Pt2TaSe4Te2 (space group C2/m), same cell size and shape as VPt2Se4Te2
functional: rSCAN
density of states within about 0.2 eV of the Fermi energy: 0.656 states/eV per atom

Sn2GeSi (space group P3m1)
functional: PBE
density of states within about 0.2 eV of the Fermi energy: 0.129 states/eV per atom

HfCuCaO4 (space group I4mm)
functional: r2SCAN
remark: doubtful
density of states within about 0.2 eV of the Fermi energy: 0.093 states/eV per atom

Sr2HfNbO6 (space group P4/mmm), at 9 GPa
functional: optB88-vdW
density of states within about 0.2 eV of the Fermi energy: 0.206 states/eV per atom

Pt3Se4Te2 (space group P-3m1), +1.5% equibiaxial strain in (0001), other strain components zero
functional: PBE+D3(BJ)
remark: doubtful: the k-mesh, or the interpolation on it, may be too coarse
density of states within about 0.2 eV of the Fermi energy: 0.302 states/eV per atom

CsAgF3 (space group I4/mcm), +2.4% biaxial strain in the (001) plane
functional: PBEsol
density of states within about 0.2 eV of the Fermi energy: 0.215 states/eV per atom
strain energy: 2.586 meV atom⁻¹
average in-plane normal stress (+ tensile, − compressive): 1.000 GPa

L10 PtFe (space group P4/mmm), under biaxial strain of -0.5% in the (001) plane
functional: LDA
remark: doubtful
density of states within about 0.2 eV of the Fermi energy: 0.780 states/eV per atom
Fermi velocity averaged over the Fermi surface: 4.328 10⁵ m/s

InAuO (space group Cmme), at 9 GPa
functional: PBEsol
density of states within about 0.2 eV of the Fermi energy: 0.122 states/eV per atom